LiCd (R-3m), (10-10) surface, 5.2 Å film
functional: MACE-MPA-0 (machine-learned potential)
surface energy per unit area: 0.55 J m-2

HfTiSi$_{4}$(001) slab (C2/m, monoclinic), 21.7 Å film
functional: PET-MAD-S 1.6 (machine-learned potential)
surface energy per unit area: 1.88 J m-2